Calculations on bis(ethylcyclopentadienyl)ruthenium adsorbed on a full inhibitor layer of pivalic acid (bound by tBuCOOH → C5H9O2* + ½ H2; 3.9 per nm²), less one molecule per cell, on bare TiN(100) surface (1.78 nm² cell) with optB88-vdW//r²SCAN+rVV10 (remark: not checked against measurements; its electronic state is in doubt) yield a molecular E_ads, negative for exothermic adsorption of -0.77 eV.
Calculations on tricarbonyl(1,3-cyclohexadiene)ruthenium adsorbed on a full inhibitor layer of butanal (bound by butanal → C4H7O* + ½ H2; 3.8 per nm²) on clean ruthenium (0001) surface (1.57 nm² cell) with r²SCAN+rVV10 (remark: not checked against measurements) yield a molecular E_ads, negative for exothermic adsorption of -0.76 eV.